tetragonal MgCaSr2O4 in I-4m2
functional: SG4
remark: doubtful: the cell and its end members may not have kept one structure
ΔH_mix relative to SrCaO2 (I41/amd) and SrMgO2 (I41/amd): 25.18 meV/atom